Calculated properties

crystal & system & functional & remark & result \\
\hline
the aqueous cleavage of the In-As bond of In(OH)2(H2O)-AsH2 (a cluster model of InAs) by water & 1 further explicit water, in pure water, hydrolysis & ωB97M-V/C-PCM//B3LYP-D4 & this method missed its lab check; a structure keeps a stray imaginary mode; includes the metal's uptake of water; the metal may hold too few waters & Gibbs free energy of the product complex relative to the separated reactants at 25 °C 61.4 kJ/mol \\
a-SiO$_{2}$ with a low mass density & reaction Si-O + H2 → Si-H + H-O of one molecule with one Si-O bond, single 1.63 Å bond picked for low TS energy, attacked Si 4-fold coordinated by O, leaving O 2-fold coordinated by Si, bond angle at that O 125° & r2SCAN on r2SCAN+rVV10 geometries & the same calculation in r2SCAN+rVV10 missed its lab check on reaction energies; the glass is a bond-switching model & reaction energy ΔE referenced to the isolated molecule and the bare glass, negative if favorable 0.97 eV \\
the transition state of the gas-phase ligand exchange WH(O)Cl3 + SiH4 → WH2(O)Cl2 + SiH3Cl & singlet path & ωB97X-V & - & distance between the W and Cl atoms of the bond being broken 2.57 Å; W-Cl Mayer bond order (breaking bond) 0.53; distance between the Si and H atoms of the bond being broken 1.70 Å; Si-H Mayer bond order (breaking bond) 0.40; forming W–H bond length 1.79 Å; Mayer bond index for the forming W-H bond 0.49 \\
In-Ga-Zn oxide (amorphous, 1:2:1 metal atomic ratio) & O atom (bonded to 1 In and 2 Ga; 3.14 Å from the defect) at an O vacancy (charge 0; the missing O was bonded to 1 In, 1 Ga and 1 Zn; nearest metals Ga at 1.7 Å, In at 1.8 Å, Zn at 1.9 Å, Ga at 3.7 Å and In at 4.0 Å) & LAK on r2SCAN geometries & such values missed their lab check; a learned potential made the glass & oxygen-17 quadrupolar coupling C_Q 4.44 MHz \\
adsorbed (CH$_{3}$)$_{3}$CNH$_{2}$ on Ru(0001) bearing 2.9 preadsorbed trimethylenemethane (tmm) units per nm² & 1.02 nm² cell, tmm: trimethylenemethane & RPBE//rev-vdW-DF2 & the same calculation in rev-vdW-DF2 missed its lab check on clean surfaces & surface binding energy of the adsorbate, E$_{b}$ (negative if bound) 0.14 eV \\
β-Si3N4(0001) with 6.0 NH2 and 6.0 NH per nm² & band of the rock of CH3 bonded to C (mixed with the twist of CH2 bonded to C and Si; one mode per cell) at the reacting site after the step N-H* + Si(nPr)(OMe)3 → N-Si(nPr)(OMe)2* + MeOH, 1.5 nm² cell & GGA-PBEsol & not checked against measurements; the product may have lower forms & IR intensity per cell from the dynamic dipole normal to the surface 2.1 km/mol \\
a-InGaZnO$_{4}$ (cooling rate 3 K/ps) & O atom (bonded to 1 In, 2 Ga and 1 Zn; 2.96 Å from the defect) at interstitial H (charge -1; as H on metal; nearest metals Zn at 1.6 Å, Ga at 1.7 Å, Zn at 3.0 Å, Ga at 3.2 Å and In at 3.3 Å) & r²SCAN & such values missed their lab check; a learned potential made the glass; usually not the lowest form at this charge & oxygen-17 quadrupolar coupling C_Q 2.67 MHz; asymmetry parameter η of the electric field gradient tensor 0.20 \\
In-Ga-Zn oxide (amorphous, 10:1:1 metal atomic ratio) & O atom (neighbours In at 2.16 Å (which has 5 O), In at 2.18 Å (5 O), Zn at 2.22 Å (5 O), In at 2.29 Å (6 O); 2.15 Å from the defect) at an O vacancy (charge +2; the missing O was bonded to 2 In and 1 Zn; nearest metals Zn at 1.7 Å, In at 2.5 Å, In at 2.6 Å, In at 3.4 Å and In at 3.5 Å) & LAK ΔSCF on r2SCAN geometries & not checked against measurements; a learned potential made the glass; without the cell's charged background, about 0.2 eV higher per unit of positive charge & O 1s core-level binding energy shift relative to the O average in the defect-free film 0.47 eV \\